DFT results

Calculations on Ag₂SeCl₆ in R3̄ with HSE06 yield a calculated Eg^dir of 3.35 eV.
With HSE06, we obtain for ZnHfN₂ in P3m1 a calculated Eg^dir of 3.73 eV and a calculated band gap in the presence of spin-orbit coupling of 3.30 eV.
With HSE06, we obtain for K₃Au₃Br₈ in C2/c a calculated Eg^dir of 0.83 eV and a calculated band gap in the presence of spin-orbit coupling of 0.81 eV.
With HSE06, we obtain for K₂Pt₃SnSe₆ in R3̄m a calculated Eg^dir of 1.57 eV and a calculated band gap in the presence of spin-orbit coupling of 1.55 eV.
With HSE06, we obtain for AgCuInGaTe₄ in I4̄ a calculated Eg^dir of 1.09 eV, a calculated band gap in the presence of spin-orbit coupling of 0.86 eV, a theoretical density of 5.86 g/cm^3 and a formation energy with respect to competing phases of 6 meV atom⁻¹.
Calculations on Cu₃Co₉O₁₆ in C222 with r2SCAN+U yield a calculated Eg^dir of 1.19 eV.
With HSE06, we obtain for CaSnF₆ in R3̄ a calculated Eg^dir of 8.14 eV.
With HSE06+D3, we obtain for Bi3AsTe3 in R3m a calculated Eg^dir of 0.17 eV, a calculated band gap in the presence of spin-orbit coupling of 0.00 eV, a theoretical density of 8.46 g/cm^3 and a formation energy with respect to competing phases of 27 meV atom⁻¹.
With HSE06, we obtain for RbScO₂ in R3̄m a calculated Eg^dir of 5.32 eV.
Calculations on double perovskite NaLa₂RuO₆ with HSE06 yield a calculated Eg^dir of 2.82 eV and a calculated band gap in the presence of spin-orbit coupling of 2.72 eV.
With r2SCAN, we obtain for AuAsO₄ in C2/c a calculated Eg^dir of 2.44 eV.
Calculations on Ag₂In₂TeS₃ in C2 with HSE06 yield a calculated Eg^dir of 1.31 eV and a calculated band gap in the presence of spin-orbit coupling of 1.27 eV.